DFT results

rev-vdW-DF2 gives the reaction TiCpCl3* → TiCpCl2* + Cl* on Al-terminated Al3Ti(110) precovered with 17.1 H per nm² (supercell area of 1.4 nm²) (remark: the layer rearranges into a higher form than its reference, and a lower one may exist; the search may have missed a lower arrangement of the layer) a Ti-Cl bond length in the transition state (breaking bond) of 3.53 Å, an imaginary frequency of the transition state (magnitude, rigid slab) of 47 cm-1, a transition-state net Bader charge of the adsorbate of -1.16 e and a ZPE difference between transition state and initial state of -0.01 eV.
rev-vdW-DF2 gives the loss of one Cl atom from adsorbed Ti(CH3)Cl3 to the N/Ti-terminated TiN(100) surface, leaving Ti(CH3)Cl2* and Cl* a Ti-Cl bond length in the transition state (breaking bond) of 3.79 Å, an imaginary frequency of the transition state (magnitude, rigid slab) of 58 cm-1, a transition-state net Bader charge of the adsorbate of -0.87 e and a ZPE difference between transition state and initial state of -0.02 eV.